Calculated properties

| formula | space group | case | functional | result |
|---|---|---|---|---|
| tetragonal Al6VCrMn8 | I4/mmm | - | PET-OMat-S (machine-learned potential) | VRH shear modulus G 73.85 GPa; modulus of elasticity (Hill average) 188.1 GPa; elastic constant C11 265.0 GPa; elastic constant C12 56.55 GPa; elastic constant C13 115.4 GPa; elastic constant C33 156.2 GPa |
| SrGa2As2 | P63/mmc | on the lattice of SrGa2P2 | r2SCAN | VRH shear modulus G 50.54 GPa; modulus of elasticity (Hill average) 126.8 GPa; elastic constant C11 155.8 GPa; elastic constant C12 55.92 GPa; elastic constant C13 51.61 GPa |
| RbNaPb2P2 | P3m1 | - | PET-OMat-S (machine-learned potential) | VRH shear modulus G 11.33 GPa; modulus of elasticity (Hill average) 28.76 GPa; elastic constant C11 45.33 GPa; elastic constant C12 14.52 GPa; elastic constant C13 12.05 GPa; elastic constant C33 26.43 GPa |
| trigonal Be3Hg2Zn3S8 | P3m1 | - | PET-OMat-S (machine-learned potential) | VRH shear modulus G 33.18 GPa; modulus of elasticity (Hill average) 85.77 GPa; elastic constant C11 102.9 GPa; elastic constant C12 46.35 GPa; elastic constant C13 43.08 GPa; elastic constant C33 159.1 GPa |
| tetragonal CoNiCu6 | P4/mmm | - | EAM (force field) | VRH shear modulus G 58.48 GPa; modulus of elasticity (Hill average) 152.7 GPa; elastic constant C11 230.5 GPa; elastic constant C12 52.14 GPa; elastic constant C13 110.1 GPa; elastic constant C33 172.3 GPa |
| rhombohedral CdGa4P4Se | R3m | - | PET-OMAD-S (machine-learned potential) | VRH shear modulus G 38.35 GPa; modulus of elasticity (Hill average) 97.69 GPa; elastic constant C11 127.9 GPa; elastic constant C12 45.61 GPa; elastic constant C13 37.67 GPa; elastic constant C33 150.4 GPa |
| Pd4CdAg2 | Immm | - | SevenNet-0 (machine-learned potential) | VRH shear modulus G 27.54 GPa; modulus of elasticity (Hill average) 76.83 GPa; Poisson's ratio νH in the Hill approximation 0.395; longitudinal sound velocity vl (polycrystalline) 3.858 km s⁻¹; speed of sound (shear waves, polycrystal) 1.606 km s⁻¹; Debye temperature derived from elastic moduli 211.4 K |
| orthorhombic MgZn2HgSe4 | Aem2 | - | PET-OMAD-S (machine-learned potential) | VRH shear modulus G 19.49 GPa; modulus of elasticity (Hill average) 52.22 GPa; highest Gamma-point phonon wavenumber of the calculated cell 291.8 cm⁻¹; relative energy vs. I-4 ordering 0.654 meV atom⁻¹; Poisson's ratio νH in the Hill approximation 0.340; longitudinal sound velocity vl (polycrystalline) 3.775 km s⁻¹ |
| monoclinic Ba2CoHgO4 | P2/m | - | PBEsol | VRH shear modulus G 14.63 GPa; modulus of elasticity (Hill average) 40.11 GPa; largest on-site spin moment 2.347 μB; Poisson's ratio νH in the Hill approximation 0.371; longitudinal sound velocity vl (polycrystalline) 3.587 km s⁻¹; speed of sound (shear waves, polycrystal) 1.623 km s⁻¹ |
| tetragonal ScPd6Te | P4/mmm | - | PET-OMat-S (machine-learned potential) | VRH shear modulus G 41.88 GPa; modulus of elasticity (Hill average) 113.8 GPa; elastic constant C11 177.8 GPa; elastic constant C12 114.3 GPa; elastic constant C13 112.5 GPa; elastic constant C33 172.0 GPa |
| trigonal Sc2AuAl3 | P3m1 | - | PET-MAD-S 1.6 (machine-learned potential) | VRH shear modulus G 53.40 GPa; modulus of elasticity (Hill average) 131.2 GPa; elastic constant C11 188.8 GPa; elastic constant C12 64.33 GPa; elastic constant C13 52.50 GPa; elastic constant C33 79.62 GPa |
| triclinic Al4Si2SeS | P1 | - | PET-OMAD-S (machine-learned potential) | VRH shear modulus G 29.01 GPa; modulus of elasticity (Hill average) 75.17 GPa; highest Gamma-point phonon wavenumber of the calculated cell 495.4 cm⁻¹; relative energy vs. I-4 ordering 33.02 meV atom⁻¹; Poisson's ratio νH in the Hill approximation 0.295; longitudinal sound velocity vl (polycrystalline) 6.271 km s⁻¹ |
| hexagonal Sr2Zn2GeSn | P-6m2 | - | PET-OMat-S (machine-learned potential) | VRH shear modulus G 28.25 GPa; modulus of elasticity (Hill average) 68.14 GPa; elastic constant C11 100.3 GPa; elastic constant C12 20.42 GPa; elastic constant C13 24.64 GPa; elastic constant C33 39.36 GPa |
| hexagonal Ti2V3N5 | P-6m2 | - | SevenNet-l3i5 (machine-learned potential) | VRH shear modulus G 102.4 GPa; modulus of elasticity (Hill average) 273.0 GPa; elastic constant C11 384.1 GPa; elastic constant C12 201.2 GPa; elastic constant C13 151.6 GPa; elastic constant C33 738.0 GPa |
| Sc2TaCo | Imm2 | - | PET-OMat-S (machine-learned potential) | VRH shear modulus G 48.83 GPa; modulus of elasticity (Hill average) 124.4 GPa; Poisson's ratio νH in the Hill approximation 0.274; longitudinal sound velocity vl (polycrystalline) 4.584 km s⁻¹; speed of sound (shear waves, polycrystal) 2.559 km s⁻¹; Debye temperature derived from elastic moduli 321.5 K |
| La2HfRh4Pb3 | P-4m2 | - | PET-MAD-S 1.6 (machine-learned potential) | VRH shear modulus G 15.53 GPa; modulus of elasticity (Hill average) 44.48 GPa; elastic constant C11 126.4 GPa; elastic constant C12 89.33 GPa; elastic constant C13 101.5 GPa; elastic constant C33 157.4 GPa |
| Ag6InSn | P-6m2 | - | PET-OMAD-S (machine-learned potential) | VRH shear modulus G 28.79 GPa; modulus of elasticity (Hill average) 78.20 GPa; elastic constant C11 126.5 GPa; elastic constant C12 74.62 GPa; elastic constant C13 71.22 GPa; elastic constant C33 138.6 GPa |
| orthorhombic K2O | Pnma | - | PET-OMAD-S (machine-learned potential) | VRH shear modulus G 12.36 GPa; modulus of elasticity (Hill average) 31.86 GPa; Poisson's ratio νH in the Hill approximation 0.289; longitudinal sound velocity vl (polycrystalline) 3.959 km s⁻¹; speed of sound (shear waves, polycrystal) 2.158 km s⁻¹; Debye temperature derived from elastic moduli 265.6 K |
| AuScO2 | R-3m | - | SevenNet-l3i5 (machine-learned potential) | VRH shear modulus G 35.09 GPa; modulus of elasticity (Hill average) 96.69 GPa; elastic constant C11 171.9 GPa; elastic constant C12 76.77 GPa; elastic constant C13 114.4 GPa; elastic constant C33 306.1 GPa |
| tetragonal FePt4PdP | P4/mmm | - | SevenNet-0 (machine-learned potential) | VRH shear modulus G 51.12 GPa; modulus of elasticity (Hill average) 141.4 GPa; elastic constant C11 265.1 GPa; elastic constant C12 192.6 GPa; elastic constant C13 163.7 GPa; elastic constant C33 244.3 GPa |
| tetragonal Sn3Pb5O8 | I4mm | - | SevenNet-l3i5 (machine-learned potential) | VRH shear modulus G 12.99 GPa; modulus of elasticity (Hill average) 33.36 GPa; elastic constant C11 60.56 GPa; elastic constant C12 55.75 GPa; elastic constant C13 8.85 GPa; elastic constant C33 21.91 GPa |
| Ti2RhCu3Al2 | P3m1 | - | PET-OMat-S (machine-learned potential) | VRH shear modulus G 55.93 GPa; modulus of elasticity (Hill average) 147.1 GPa; elastic constant C11 219.4 GPa; elastic constant C12 95.56 GPa; elastic constant C13 80.32 GPa; elastic constant C33 240.4 GPa |
| alpha-Ta2C | - | - | PET-MAD-S 1.6 (machine-learned potential) | VRH shear modulus G 123.7 GPa; modulus of elasticity (Hill average) 317.9 GPa; elastic constant C11 430.1 GPa; elastic constant C12 138.9 GPa; elastic constant C13 156.3 GPa; elastic constant C33 461.6 GPa |
| tetragonal Rb2NaAuH6 | I4/mmm | - | PET-MAD-S 1.6 (machine-learned potential) | VRH shear modulus G 12.79 GPa; modulus of elasticity (Hill average) 29.67 GPa; elastic constant C11 34.86 GPa; elastic constant C12 7.51 GPa; elastic constant C13 5.31 GPa; elastic constant C33 26.49 GPa |
| In5AlSb3As3 | P3m1 | - | MACE-MPA-0 (machine-learned potential) | VRH shear modulus G 19.18 GPa; modulus of elasticity (Hill average) 50.56 GPa; elastic constant C11 77.71 GPa; elastic constant C12 33.25 GPa; elastic constant C13 28.12 GPa; elastic constant C33 83.48 GPa |
| tetragonal NaInGeS4 | I-4 | - | PBEsol | VRH shear modulus G 7.43 GPa; modulus of elasticity (Hill average) 20.01 GPa; elastic constant C11 38.27 GPa; elastic constant C12 14.01 GPa; elastic constant C13 17.50 GPa |
| KSnTa2O6 | Fm-3m | - | MACE-MPA-0 (machine-learned potential) | VRH shear modulus G 79.80 GPa; modulus of elasticity (Hill average) 207.4 GPa; elastic constant C11 325.7 GPa; elastic constant C12 95.80 GPa; elastic constant C44 62.27 GPa; Poisson's ratio νH in the Hill approximation 0.299 |
| orthorhombic GeSiO4 | Cmmm | - | r2SCAN | VRH shear modulus G 183.3 GPa; modulus of elasticity (Hill average) 452.1 GPa; Poisson's ratio νH in the Hill approximation 0.234; longitudinal sound velocity vl (polycrystalline) 9.929 km s⁻¹; speed of sound (shear waves, polycrystal) 5.855 km s⁻¹ |
| tetragonal Hf4Ru5Li | P4/mmm | lattice parameters set to Hf4Ru5Zn values | MACE-MPA-0 (machine-learned potential) | VRH shear modulus G 78.61 GPa; modulus of elasticity (Hill average) 200.8 GPa; elastic constant C11 305.4 GPa; elastic constant C12 91.53 GPa; elastic constant C13 70.41 GPa; elastic constant C33 278.0 GPa |
| monoclinic Ni3Ag2Cu2 | C2/m | lattice parameters set to Pd3Ag2Cu2 values | EAM (force field) | VRH shear modulus G 15.56 GPa; modulus of elasticity (Hill average) 44.03 GPa; Poisson's ratio νH in the Hill approximation 0.415; longitudinal sound velocity vl (polycrystalline) 3.574 km s⁻¹; speed of sound (shear waves, polycrystal) 1.361 km s⁻¹; Debye temperature derived from elastic moduli 187.8 K |
| tetragonal Sc5CN4 | I4/m | - | PET-OMAD-S (machine-learned potential) | VRH shear modulus G 134.9 GPa; modulus of elasticity (Hill average) 327.8 GPa; elastic constant C11 377.4 GPa; elastic constant C12 98.98 GPa; elastic constant C13 97.63 GPa; elastic constant C33 381.8 GPa |
| triclinic La4AlGa3O12 | P-1 | - | r2SCAN | VRH shear modulus G 90.57 GPa; modulus of elasticity (Hill average) 233.5 GPa; Poisson's ratio νH in the Hill approximation 0.289; longitudinal sound velocity vl (polycrystalline) 6.578 km s⁻¹; speed of sound (shear waves, polycrystal) 3.582 km s⁻¹ |